Calculated properties

Ta2Pt9Ag (P4/mmm, tetragonal)
functional: r²SCAN
Fermi-level DOS including spin-orbit effects: 0.44 per eV per atom

Hf5ZrN3 (C2/m)
functional: r²SCAN
Fermi-level DOS including spin-orbit effects: 0.41 per eV per atom
E_coh with spin-orbit coupling: 6.92 eV/atom

Hf2Ru3Al (P4/mmm)
functional: r²SCAN
Fermi-level DOS including spin-orbit effects: 0.34 per eV per atom
E_coh with spin-orbit coupling: 6.49 eV/atom

CaY2Po4 (P2/m, monoclinic)
functional: r²SCAN+rVV10
Fermi-level DOS including spin-orbit effects: 0.01 per eV per atom

CoPtGeAs (P3m1, trigonal)
functional: r²SCAN
Fermi-level DOS including spin-orbit effects: 0.47 per eV per atom

Hf6MnFe5 (Immm, orthorhombic)
functional: r²SCAN
Fermi-level DOS including spin-orbit effects: 0.21 per eV per atom
E_coh with spin-orbit coupling: 5.32 eV/atom

TmPtAl (Pnma)
functional: r²SCAN
Fermi-level DOS including spin-orbit effects: 0.39 per eV per atom

Rb2CePa2Te6 (C2/m, monoclinic)
functional: r²SCAN+rVV10
Fermi-level DOS including spin-orbit effects: 0.60 per eV per atom

Sr6Bi2AsSe (P2_1/c, monoclinic)
functional: r²SCAN+rVV10
Fermi-level DOS including spin-orbit effects: 0.27 per eV per atom

Th4Sb2AsP (P2/m, monoclinic)
functional: r²SCAN+rVV10
Fermi-level DOS including spin-orbit effects: 0.40 per eV per atom

Sr6PtAu3 (P2_1/c, monoclinic)
functional: r²SCAN
Fermi-level DOS including spin-orbit effects: 0.53 per eV per atom

La5Ir2Ag (I4/mcm)
functional: r²SCAN
Fermi-level DOS including spin-orbit effects: 1.06 per eV per atom

NiPt (Cmcm, orthorhombic)
functional: r²SCAN
Fermi-level DOS including spin-orbit effects: 1.08 per eV per atom
E_coh with spin-orbit coupling: 4.88 eV/atom

YTa2Si2 (I4/mmm, tetragonal)
functional: r²SCAN
Fermi-level DOS including spin-orbit effects: 0.33 per eV per atom
E_coh with spin-orbit coupling: 6.37 eV/atom

Rb2K3WO6 (C2/m, monoclinic)
functional: r²SCAN
Fermi-level DOS including spin-orbit effects: 0.76 per eV per atom
E_coh with spin-orbit coupling: 4.23 eV/atom

PbPd2O4 (I4_1/a, tetragonal)
functional: r²SCAN
Fermi-level DOS including spin-orbit effects: 0.45 per eV per atom